Computed values

With derived from AMSET without the carriers' screening of phonons (r²SCAN's bands fitted to HSE06's, with spin-orbit coupling), and from the phonons' Boltzmann equation (r²SCAN), we obtain for Ca3Zn3Sb4 (I-43d) (temperature: 300) a peak figure of merit with electrons at 300 K for the calculated lattice of 0.77.
Calculations on MgSb2Te4 (R-3m) (temperature: 300) with derived from AMSET without the carriers' screening of phonons (r²SCAN's bands fitted to HSE06's, with spin-orbit coupling), and from the phonons' Boltzmann equation (r²SCAN+rVV10) yield a peak figure of merit with electrons at 300 K for the calculated lattice of 0.42.
Calculations on Mg5ZnSb4 (Pm) with derived from AMSET without the carriers' screening of phonons (r²SCAN's bands fitted to HSE06's, with spin-orbit coupling), and from the phonons' Boltzmann equation (r²SCAN) yield a peak figure of merit with electrons at 300 K for the calculated lattice of 0.23.
Calculations on Ag2ZnSiTe4 (I-4) (temperature: 300) with derived from AMSET without the carriers' screening of phonons (r²SCAN's bands fitted to HSE06's, with spin-orbit coupling), and from the phonons' Boltzmann equation (r²SCAN+rVV10) yield a peak figure of merit with electrons at 300 K for the calculated lattice of 0.28.
Calculations on Zn2AuInTe4 (Pc) (temperature: 300) with derived from AMSET without the carriers' screening of phonons (r²SCAN's bands fitted to HSE06's, with spin-orbit coupling), and from the phonons' Boltzmann equation (r²SCAN+rVV10) yield a peak figure of merit with electrons at 300 K for the calculated lattice of 0.16.
Calculations on Cd4In6Sb12Te (I-43m) (temperature: 300) with derived from AMSET without the carriers' screening of phonons (r²SCAN's bands fitted to HSE06's, with spin-orbit coupling), and from the phonons' Boltzmann equation (r²SCAN) yield a peak figure of merit with electrons at 300 K for the calculated lattice of 0.20.
With derived from AMSET without the carriers' screening of phonons (r²SCAN's bands fitted to HSE06's, with spin-orbit coupling), and from the phonons' Boltzmann equation (r²SCAN+rVV10), we obtain for Ag2ZnGeTe4 (I-4) (temperature: 300) a peak figure of merit with electrons at 300 K for the calculated lattice of 0.34.
Calculations on SnAs2 (Pbam) (temperature: 300) with derived from AMSET without the carriers' screening of phonons (r²SCAN's bands fitted to HSE06's, with spin-orbit coupling), and from the phonons' Boltzmann equation (r²SCAN+rVV10) yield a peak figure of merit with electrons at 300 K for the calculated lattice of 0.10.
Calculations on sulvanite-type Cu3VTe4 (P-43m) (temperature: 300) with derived from AMSET without the carriers' screening of phonons (r²SCAN's bands fitted to HSE06's, with spin-orbit coupling), and from the phonons' Boltzmann equation (r²SCAN+rVV10) yield a peak figure of merit with electrons at 300 K for the calculated lattice of 0.14.
With derived from AMSET without the carriers' screening of phonons (r²SCAN's bands fitted to HSE06's, with spin-orbit coupling), and from the phonons' Boltzmann equation (r²SCAN), we obtain for Co3RhSn3Ge3Te6 (R-3) (temperature: 300) a peak figure of merit with electrons at 300 K for the calculated lattice of 0.34.
Calculations on CuPt-ordered InGaP2 (R3m) with derived from AMSET without the carriers' screening of phonons (r²SCAN's bands fitted to HSE06's, with spin-orbit coupling), and from the phonons' Boltzmann equation (r²SCAN) yield a peak figure of merit with electrons at 300 K for the calculated lattice of 0.00.
Calculations on SnGeTe2 (R3m) with derived from AMSET without the carriers' screening of phonons (r²SCAN's bands fitted to HSE06's, with spin-orbit coupling), and from the phonons' Boltzmann equation (r²SCAN+rVV10) yield a peak figure of merit with electrons at 300 K for the calculated lattice of 0.28.
With derived from AMSET without the carriers' screening of phonons (r²SCAN's bands fitted to HSE06's, with spin-orbit coupling), and from the phonons' Boltzmann equation (r²SCAN), we obtain for Zn2SnSiAs4 (I-4) a peak figure of merit with electrons at 300 K for the calculated lattice of 0.02.
Calculations on Cu4TiTeSe3 (R3m) (temperature: 300, bands: hse06, carriers: electrons, doping: 19) with derived from AMSET without the carriers' screening of phonons (r²SCAN's bands fitted to HSE06's, with spin-orbit coupling), and from the phonons' Boltzmann equation (r²SCAN) yield a peak figure of merit with electrons at 300 K for the calculated lattice of 0.31.